Simulation summary

We ran HSE06 with spin–orbit coupling on n-type carriers in Ag₂SiSe₃ (Cmc2₁) and found that its thermoelectric power at room temperature and a carrier density of 1e+18 cm⁻³ is -270 μV/K, its thermoelectric power at room temperature and a carrier density of 1e+19 cm⁻³ is -105 μV/K and its thermoelectric power at room temperature and a carrier density of 1e+20 cm⁻³ is -28 μV/K.

When p-type carriers in Cd₂Zn₂Te₃Se (C2) is calculated with r2SCAN with spin–orbit coupling, the thermoelectric power at room temperature and a carrier density of 1e+18 cm⁻³ is 438 μV/K, the thermoelectric power at room temperature and a carrier density of 1e+19 cm⁻³ is 255 μV/K, the thermoelectric power at room temperature and a carrier density of 1e+20 cm⁻³ is 112 μV/K and the thermoelectric power at room temperature and a carrier density of 1e+21 cm⁻³ is 33 μV/K.

We ran HSE06 with spin–orbit coupling on n-type carriers in BaAg₂SnSe₂S₂ (C2) and found that its thermoelectric power at room temperature and a carrier density of 1e+18 cm⁻³ is -335 μV/K, its thermoelectric power at room temperature and a carrier density of 1e+19 cm⁻³ is -154 μV/K and its thermoelectric power at room temperature and a carrier density of 1e+20 cm⁻³ is -43 μV/K.

When electrons in BaGaAlS4 (P4/nbm) is calculated with r2SCAN with spin–orbit coupling, the thermoelectric power at room temperature and a carrier density of 1e+18 cm⁻³ is -380 μV/K, the thermoelectric power at room temperature and a carrier density of 1e+19 cm⁻³ is -192 μV/K and the thermoelectric power at room temperature and a carrier density of 1e+20 cm⁻³ is -58 μV/K.